Calculated properties

Crystal; Symmetry; Case; Functional; Remark; Total effective activation energy Qb for diffusion parallel to the b axis by the Al antisite/vacancy defect pair at 300 °C, sum of formation and migration terms [eV]
Al2Ti; Cmmm; 0.2 at.% Ti excess, a < b; RPBE + dilute-defect thermodynamics; "the same calculation in r2SCAN missed its lab check on diffusion in compounds; may not be converged with the cell's size"; 6.30